Calculated properties

| Crystal | System | Method | Remark | Quadrupole coupling C_Q of ⁷¹Ga [MHz] | Field-gradient asymmetry η |
|---|---|---|---|---|---|
| InGaZnO4 (amorphous, quench rate = 270 K/ps) | Ga atom (bonded to 4 O at 1.80 to 1.91 Å) (the higher in coupling of 2 such), defect-free, quenched sample 7 | r2SCAN | such values missed their lab check; a learned potential made the glass | 24.0 | 0.85 |